DFT results

Q: What does PBEsol give for rhombohedral Sr2Pd3In (R-3m, no. 166) (remark: without LO-TO splitting)?
A: The top zone-centre optical mode is 210 cm⁻¹.

Q: What does PBEsol give for monoclinic Sr2IrCd (Cm, no. 8) (remark: without LO-TO splitting)?
A: The top zone-centre optical mode is 183 cm⁻¹.

Task: estimate the HSE06 result for tetragonal CsGaF4 (P4/mmm, no. 123).
Answer: calculated VBM–CBM gap 7.83 eV

Task: estimate the PBEsol result for tetragonal FeRh3Al2 (P4/mmm, no. 123).
Answer: cell volume per atom 13.1 Å³/atom

Q: What does HSE06 give for cubic K2LiYI6 (Fm-3m, no. 225)?
A: The calculated min. direct gap is 4.016 eV.

Q: What does MACE-MPA-0 (machine-learned potential) give for cubic Zr6RhNi (Pm-3, no. 200)?
A: The shear modulus (VRH average) is 9.26 GPa, the aggregate Young's modulus Y (VRH) is 27.02 GPa, the c11 is 147.1 GPa, the c12 is 90.67 GPa, the c44 is 3.38 GPa and the Poisson's ratio (Hill) is 0.459.

Q: What does r²SCAN give for hexagonal Mg2RuIn (P63/mmc, no. 194)?
A: The density is 5.687 g/cc, the avg. NN distance rNN is 2.698 Å, the unit-cell edge length a is 4.621 Å, the lattice constant c is 8.353 Å and the average of the 3 shortest interatomic distances from the In site is 2.668 Å.

Q: What does HISS give for Cd2PbSTe2 (P3m1)?
A: The calculated VBM–CBM gap is 1.31 eV.

Q: What does HSE06 give for trigonal Sr3STe2 (P-3m1, no. 164) (at the lattice parameters of Ba3STe2)?
A: The calculated min. direct gap is 2.756 eV.

Task: estimate the PBEsol result for rhombohedral CsKLuInCl6 (R3, no. 146) (remark: doubtful).
Answer: harmonic mean of the directional hole effective masses 0.945 m₀

Task: estimate the PET-OMat-S (machine-learned potential) result for trigonal MgCdHg4Te6 (P3m1, no. 156) ((0001) biaxial strain, ε∥ = +1.5%, ε⊥ = 0) (remark: without LO-TO splitting).
Answer: top zone-centre optical mode 239 cm⁻¹

Q: What does r²SCAN give for rhombohedral CsSbTe2 (R3m, no. 160)?
A: The calculated VBM–CBM gap is 0.90 eV.

Q: What does r²SCAN give for monoclinic Sr2Au4ZnAgAl4 (C2/m, no. 12) (P = 1 GPa)?
A: The min. optical phonon freq. at Γ (imag. as negative) is 46.66 cm⁻¹.

Task: estimate the PET-OMAD-S (machine-learned potential) result for rhombohedral ordered Ga0.5Al0.5P (R-3m, no. 166) ((0001) plane strained biaxially by +3%).
Answer: energy relative to the unstrained structure 17.75 meV atom⁻¹ and mean in-plane stress σ∥ (positive = tensile) 4.393 GPa

Q: What does PBEsol give for orthorhombic Ca2MgPAs (Cmc21, no. 36)?
A: The transverse elastic wave velocity in the polycrystal is 3.303 km s⁻¹ and the elastic Debye temperature θD is 378.5 K.

Task: estimate the PBEsol result for monoclinic LiCu2VSe3S (Cm, no. 8) (remark: doubtful).
Answer: ε(0) 7.2